DFT results

Crystal & Functional & Remark & Surface reaction energy ΔE, each adsorbate in its own cell [eV] \\
\hline
the reaction cyclo[C(C(CH2)(CH3))CHCHC(CH3)CHCH]* + O* → cyclo[C(C(CH)(CH3))CHCHC(CH3)CHCH]* + OH* on Ru(10-11) & optB88-vdW//rev-vdW-DF2 & not checked against measurements & 0.40 \\